{"formula": "cubic Cl6CsKSn", "sg": "#216", "xc": "MACE-MPA-0 (machine-learned potential)", "isotropic aggregate VP [km s⁻¹]": 2.189, "transverse sound velocity vt of the polycrystalline aggregate [km s⁻¹]": 1.282, "Debye temperature derived from elastic moduli [K]": 132.9}